| Formula | System | Method | Remark | Result |
|---|---|---|---|---|
| Al3Sc (L12, Cu3Au structure type), Σ5 (310)[001] symmetric tilt GB, Sc on Al site | one antisite atom per 1.06 nm² | PBEsol | not checked against measurements | ΔE_seg for the lowest-energy segregation site, bulk Al3Sc substitutional reference (negative = attractive) -1.27 eV |
| transition state of the gas-phase ligand exchange Cu(dmap)2 + SiH2Cl2 → Cu(dmap)Cl + SiH2ClOCH(CH2N(CH3)2)(CH3) | doublet path; dmap: 1-dimethylamino-2-propoxide | ωB97X-D3(BJ) | - | Si-O distance (forming bond) 1.79 Å; Mayer bond order of the forming Si-O bond 0.71 |
| N(CH3)2 adsorbed on IrSi(011) with Si termination (axes b < a < c) | 1.57 nm² cell | RPBE//rev-vdW-DF2 | not checked against measurements | mean formation energy per adsorbate at 4.4 per nm², referenced to CH4(g), NH3(g) and H2(g) 2.03 eV; mean formation energy per adsorbate at 5.1 per nm², referenced to CH4(g), NH3(g) and H2(g) 2.20 eV |
| reactant complex of the gas-phase abstraction Ir(acac)(CO)2 + NH2 → Ir(CH3C(O)CHC(CH2)O)(CO)2 + NH3 | doublet; acac: acetylacetonate | PBE0-D3(BJ)//ωB97X-D3(BJ) | not checked against measurements | enthalpy minus the summed enthalpies of the isolated reactants, all at 298 K -10.7 kJ/mol |
| anatase TiO2 | substitutional Cu on the Ti site, charge 0, spin 3/2, about C2v symmetry, nucleus: O with 2 Ti at 1.88 to 1.96 Å and 1 Cu at 1.96 Å, 1.96 Å from the atom with the most spin, mean of 2 alike | r2SCAN on HSE06 geometries | a lower, rearranged state exists | CQ(¹⁷O) -3.71 MHz; N↑ − N↓ in the atom's Voronoi cell 0.134 electrons |
| HfO2 in the polar orthorhombic Pca2_1 structure with La replacing 6.25% and Ce replacing 3.12% of the cations, charge-balanced by vacancies on 1.56% of the O sites | stress-free, one quasi-random Hf29La2CeO63 cell | r2SCAN+rVV10 | - | effective coordination number (ECN) of La 6.6; mean bond length around La 2.393 Å; effective coordination number (ECN) of Hf 6.6; mean bond length around Hf 2.131 Å; effective coordination number (ECN) of Ce 6.8; mean bond length around Ce 2.273 Å |
| In-Zn-O in the amorphous phase (In:Zn at. ratio 1:5) | In atom (with a share of the trapped electrons; neighbours O at 2.17, 2.22 and 2.27 Å; nearest metal Zn at 2.80 Å; 4.38 Å from the defect) at interstitial H (charge -1; as a hydroxyl; nearest metals Zn at 2.4 Å, Zn at 2.4 Å, Zn at 2.6 Å, Zn at 2.8 Å and Zn at 2.9 Å) | r2SCAN | not checked against measurements; a learned potential made the glass; it may ionize in a larger cell; metals trap two of the electrons, and in HSE06 such forms are almost never as stable as charge +1; includes a lasting rearrangement of the glass; without the cell's charged background, about 0.2 eV higher per unit of positive charge; with the core hole its sign may differ | In 1s BE shift (initial state only) vs. mean In BE of the defect-free film 0.21 eV; defect-induced initial-state shift in the In 1s binding energy of the same atom 0.07 eV |
| CHC-covered Ir(111) | 1.03 nm² cell | rev-vdW-DF2 | - | average formation energy per adsorbed species at 1.0 per square nanometre, relative to CH4 and H2 in the gas phase 2.51 eV; average formation energy per adsorbed species at 1.9 per square nanometre, relative to CH4 and H2 in the gas phase 2.59 eV; average formation energy per adsorbed species at 2.9 per square nanometre, relative to CH4 and H2 in the gas phase 2.65 eV; average formation energy per adsorbed species at 3.9 per square nanometre, relative to CH4 and H2 in the gas phase 2.70 eV |
| (0001) face of beta-Si3N4 carrying 6.0 NH2 sites and 6.0 NH sites per nm² | band of the rock of CH3 bonded to Si (mixed with the antisymmetric Si-C stretch of CH3 bonded to Si; the 2nd highest in wavenumber of 3 such; 2 modes per cell) at the reacting site after the step N-H* + SiMe3Cl → N-SiMe3* + HCl, 1.5 nm² cell | PBEsol | such values missed their lab check in r2SCAN+rVV10; the product may have lower forms | harmonic vibrational frequency (intensity-weighted average) 756 cm⁻¹ |
| the gas-phase dissociation MoCp(CO)2(NO)⁻ → Mo(CO)2(NO)⁻ + Cp | - | ωB97M-V//ωB97X-D3(BJ) | not checked against measurements | ΔE_diss(0 K) 4.39 eV |
| gas-phase protolysis MoCp(CO)2(NO) + HCOOH → Mo(HCOO)(CO)2(NO) + CpH | - | ωB97X-D3(BJ) | - | singlet TS entropy relative to isolated reactants (T = 298 K, p = 1 bar) -173.2 J/(mol K); ΔZPVE from the separated reactants to the singlet TS -12.2 kJ/mol |
| isolated Cs⁰–Ir⁰ atom pair | lowest electronic state found, relative to the separate atoms | scalar-relativistic Hartree-Fock | not checked against measurements; lacks spin-orbit coupling, which matters here | interaction energy ΔE_int at 2 Å 4.766 eV; interaction energy ΔE_int at 2.2 Å 2.211 eV; interaction energy ΔE_int at 2.4 Å 1.157 eV |
| amorphous HfO2 with 6.7 OH/nm² | reaction O-H* + Ru(tmm)(CO)3 → O-Ru(CO)3(tmm·H)* (Ru(tmm)(CO)3 = tricarbonyl(trimethylenemethane)ruthenium) at a full inhibitor layer of 3-hexyne (bound by hexyne + H* → C6H11*; 2.5 per nm²), less one molecule per cell,, 1.19 nm² cell | r2SCAN+rVV10 | not checked against measurements; from a constrained structure, not a true saddle; one patch of a glass that a learned potential made; the true top may be higher | apparent activation energy relative to the separated reactants 0.61 eV; activation energy from the adsorbed state 1.39 eV; increase in TS energy caused by the inhibitor, relative to the uninhibited surface, each at its best site 0.31 eV |
| AlH3(N(CH3)3) adsorbed on Al-terminated θ-CuAl2(001) | - | optB88-vdW//rev-vdW-DF2 | the same calculation in rev-vdW-DF2 missed its lab check on binding energies | Gibbs adsorption energy within the harmonic approximation at 200 °C and 10 Pa -0.35 eV; Gibbs adsorption energy within the harmonic approximation at 300 °C and 10 Pa -0.08 eV; Gibbs adsorption energy within the harmonic approximation at 400 °C and 10 Pa 0.20 eV |
| dissociative ionization of gas-phase SiH2ClI by electron impact to give SiH2Cl⁺ + I + 2e⁻ | - | CCSD(T)//ωB97X-D3(BJ) | not checked against measurements | thermochemical threshold at 0 K 10.97 eV |
| reaction Ti(C2H5)CpCl2* → TiCpCl2* + C2H5* on Al-terminated Al3Ti(110) | - | harmonic transition-state theory on rev-vdW-DF2 | this method missed its lab check on barriers; the barrier may be far too high, as the path may not begin at the reactant's lowest pose | log10 of the reverse rate constant in s⁻¹ at 300 °C, per site at unit coverages -2.0 |
| aqueous cleavage of the Si-N bond of Si(NH2)2F-NHSiH3 (a cluster model of silicon nitride) by H2O2 (keeping its O-O bond) | 3 further explicit waters, etchant at 1 mol/L, associative path | r2SCAN-D4/SMD//B3LYP-D4 | this method missed its lab check | Gibbs energy of the fifth transition state relative to the separated reactants (Si-O forms, 25 °C) 13.8 kJ/mol; ΔG of the fifth intermediate (adduct) vs. separated reactants at 25 °C -44.0 kJ/mol; Gibbs free energy change ΔG from the free reactants to the 6th intermediate (adduct) at 25 °C -24.6 kJ/mol; Gibbs energy of the seventh transition state relative to the separated reactants (H transfer, 25 °C) -11.1 kJ/mol; ΔG(INT7) vs. separated reactants (adduct, 25 °C) -15.6 kJ/mol; Gibbs energy of the eighth transition state relative to the separated reactants (Si-N breaks, 25 °C) -5.7 kJ/mol |
| isolated Br⁰–Nb⁰ atom pair | lowest electronic state found, relative to the separate atoms | scalar-relativistic LDA | not checked against measurements | interaction energy ΔE_int at 0.7 Å 682.0 eV; interaction energy ΔE_int at 0.8 Å 423.2 eV; interaction energy ΔE_int at 0.9 Å 271.9 eV; interaction energy ΔE_int at 1 Å 176.5 eV; interaction energy ΔE_int at 1.1 Å 115.2 eV; interaction energy ΔE_int at 1.2 Å 75.61 eV |
| unsupported (100) nanosheet comprising 6 cationic layers of antipolar Pbca-ZrO2 | indexed on a 10.1 × 5.3 × 5.1 Å cell, at +3% biaxial strain, bare | LDA on r2SCAN+rVV10 geometries | not checked against measurements | energy of the equally strained parent crystal relative to the unstrained bulk monoclinic (P21/c) phase 144.6 meV per cation |
| low-cristobalite SiO2(101) (NH2 coverage: 4.9 nm⁻²) | loss peak (mostly the symmetric N-H stretch of weakly hydrogen-bonded NH2 bonded to Si) in the infrared difference spectrum (after less before, reacting groups only, field normal to the surface, 20 cm-1 line width) of the step N-H* + HfCl4 → N-HfCl3* + HCl, 1.6 nm² cell | r2SCAN+rVV10 | such values missed their lab check in r2SCAN+rVV10; one of several forms of this termination; the product may have lower forms | harmonic frequency 3421 cm⁻¹ |
| gas-phase DEA reaction SiHFClBr + e⁻ → SiHClBr + F⁻ | - | CCSD(T)//ωB97X-D3(BJ) | not checked against measurements | thermochemical threshold at 0 K 3.28 eV |
| F2 adsorbed on hydroxylated rutile SnO2(110), with 4.7 terminal OH and 4.7 bridging OH per nm² | coverage 0.78 per nm², intact | rev-vdW-DF2//r2SCAN+rVV10 | not checked against measurements; depends on the slab's thickness; at best metastable, as a reacted form is lower in r2SCAN+rVV10 | ΔE_ads (negative means binding) -0.35 eV |
| a rearranged form of bare β-Ga2O3(010), after adsorbing 7.3 HCl per nm² | 1.37 nm² cell | rev-vdW-DF2//r2SCAN+rVV10 | a rebuilt layer, which a real surface needn't reach | vacuum level shift relative to the unmodified surface, referenced to the electrostatic potential deep in the slab 0.10 eV |
| gaseous (dimethylamino)trimethylsilane (SiMe3(NMe2)) | C atom (bonded to 3 H and N; one of 2 alike), isolated molecule | r2SCAN on r2SCAN+rVV10 geometries | - | C Bader charge (ground state) 0.34 e; C Bader charge (core-hole state, incl. hole charge) -0.76 e |
| interstitial H in amorphous Ga-Zn-O with an Ga/Zn atomic ratio of 2/1 | 168-atom sample no. 5 | HSE06 | a learned potential made the glass; the activation energy is too high, to judge by measurements | percolation barrier for migration, referenced to the deepest site, charge +1 1.13 eV |
| Ge(111), with one H on each top Ge atom | etch step (*Ge)GeI3 → *GeI + GeI2(g) (GeI2 leaving), 1.25 nm² cell | HSE06-D3(BJ)//r2SCAN+rVV10 | not checked against measurements | reaction energy (to the adsorbed products, before desorption) 0.36 eV |
| In-Zn-O in the amorphous phase (In:Zn at. ratio 5:1) | O atom (bonded to 3 In at 2.05 to 2.17 Å), defect-free, quenched sample 2 | LAK on r2SCAN geometries | such values missed their lab check; a learned potential made the glass | C_Q(¹⁷O) 4.81 MHz |
| reduced-density amorphous InGaZnO4 (ρ = 5.53 g cm⁻³) | O atom (neighbours Zn at 1.88 Å (which has 2 O), Zn at 1.89 Å (4 O), In at 2.14 Å (5 O); 3.3 Å from the defect) at an O vacancy (charge 0; the missing O was bonded to 2 In, 1 Ga and 1 Zn; nearest metals Zn at 1.5 Å, Ga at 1.6 Å, In at 2.3 Å, In at 2.6 Å and Zn at 3.8 Å) | LAK with a full core hole on r2SCAN geometries | such values missed their lab check; a learned potential made the glass | chemical shift of the O K absorption edge onset vs. the same atom with the defect absent -0.17 eV; defect-induced shift of the same atom's O K-edge absorption centroid 0.01 eV |
| H2S adsorbed on Ru(0001), with a quarter layer of O in hcp hollows (2×2) | coverage 0.99 per nm², intact | r2SCAN+rVV10 | not checked against measurements | ΔE_ads (negative means binding) -1.41 eV |
| second intermediate in the aqueous cleavage of the Si-O bond of Si(NHSiH3)2(OH)-OSiH3 (a cluster model of silicon oxynitride) by H3PO4 | 3 further explicit waters, etchant at 1 mol/L, associative path; at this point: adduct | ωB97M-V/SMD//B3LYP-D4 | - | Si-O Wiberg bond order (bond to the leaving group) 0.69; IAO partial charge of the central Si 1.83 e; leaving O atom charge (IAO) -1.01 e |
| bond scission of adsorbed CCHCHCCCHO that gives CCHCHCCCO* and H* on molybdenum (111) | - | r2SCAN+rVV10//rev-vdW-DF2 | the same calculation in rev-vdW-DF2 missed its lab check | Ea from the adsorbed reactant 0.60 eV |
| gaseous SbH2(NCO) | name: dihydrido(isocyanato)antimony | ωB97M-V//ωB97X-D3(BJ) | - | weight of Sb-centered 5p orbitals in the relaxed anion's excess-electron orbital 77 %; weight of N-centered 2p orbitals in the relaxed anion's excess-electron orbital 9 %; contribution from outside the free atoms' occupied shells to the extra electron's orbital in the optimised anion 4 %; RMS radius of the excess-electron orbital in the relaxed anion 2.2 Å |